Computed values

Task: estimate the optB86b-vdW on r2SCAN geometries result for Be on Nb's site in NbC in Fm-3m (remark: not checked against measurements).
Answer: dissolution energy of Be with elemental bulk Be and Nb as reference states 3.21 eV

Task: estimate the r2SCAN result for vanadium in an interstitial position in MoN in Pnma, no. 62 (remark: not checked against measurements; the perfect host can distort, which makes this less sure).
Answer: solution energy of V relative to bulk V 4.86 eV

Task: estimate the RPBE result for S at a vacancy trap site in Co in P63/mmc, no. 194 (ferromagnetic, S coordinated by 12 Co, including the vacancy formation energy, referenced to H2S with H2 released) (remark: not checked against measurements).
Answer: E_sol (no ZPE) 1.11 eV and ZPE-corrected solution energy 1.00 eV

Q: What does PBEsol on r2SCAN geometries give for Ni_i in TaN in P-62m, no. 189 (remark: not checked against measurements; may not be converged with the cell's size)?
A: The solution energy of Ni relative to bulk Ni is 5.61 eV.

Q: What does HSE06 on r2SCAN geometries give for amorphous Zn2SiO4 with one added Ga atom (charge q = +1, EF − E_VBM = Eg/2, mean of the per-cell minimum-energy sites) (remark: not checked against measurements; a learned potential made the glass)?
A: The E_sol (ref. free Ga atom) is -3.53 eV.

Q: What does PBEsol on r2SCAN geometries give for an extra Mo atom in amorphous ZrO2 (charge +3, Fermi level at mid-gap, mean over cells' lowest sites) (remark: not checked against measurements; a learned potential made the glass)?
A: The solution energy relative to bulk Mo is 0.18 eV and the E_sol (ref. free Mo atom) is -6.94 eV.

Task: estimate the r2SCAN result for La_Ti in TiSi in Pnma, no. 62 (remark: not checked against measurements).
Answer: dissolution energy of La with elemental bulk La and Ti as reference states 3.41 eV

Q: What does RPBE on r2SCAN geometries give for Ge_C in W2C in P-31m, no. 162 (most stable of the symmetry-inequivalent sites) (remark: not checked against measurements)?
A: The heat of solution of germanium (references: bulk Ge, diamond-phase carbon) is 4.70 eV.

Task: estimate the r2SCAN on r2SCAN+rVV10 geometries result for one Kr atom in GeSe2 glass (lowest-energy interstitial site of one cell, centre 3.64 Å from the nearest pristine host atom, shortest contact with the host Kr···Se 3.75 Å) (remark: not checked against measurements; a learned potential made the glass).
Answer: insertion energy (from the gas phase, negative when bound) -0.04 eV

Q: What does optB86b-vdW on r2SCAN geometries give for Sb_i in Mo2N in I41/amd, no. 141 (remark: not checked against measurements; the host's order may not be its lowest; the perfect host can distort, which makes this less sure)?
A: The solution energy of Sb relative to bulk Sb is 7.07 eV.

Task: estimate the r2SCAN result for Ir_B in HfB2 in P6/mmm, no. 191 (element-rich limits at μi = μi(pure element) or where a vacancy formation energy reaches zero, other compounds neglected) (remark: not checked against measurements; may not be converged with the cell's size).
Answer: heat of solution of bulk iridium at the Hf-rich limit 3.15 eV and heat of solution of bulk iridium at the B-rich limit 4.76 eV

Task: estimate the optB86b-vdW on r2SCAN geometries result for La_Mo in AlMo3 in Pm-3n, no. 223 (element-rich limits at μi = μi(pure element) or where a vacancy formation energy reaches zero, other compounds neglected) (remark: not checked against measurements).
Answer: heat of solution of bulk lanthanum at the Mo-rich limit 3.68 eV and heat of solution of bulk lanthanum at the Al-rich limit 3.38 eV